Cd3ZnSe4 (space group Amm2) by PET-OMAD-S+D3(BJ) (machine-learned potential) → V/N 25.8 Å^3/atom
TiVGeSi3 (space group C222) by PET-OMat-S (machine-learned potential) → V/N 14.0 Å^3/atom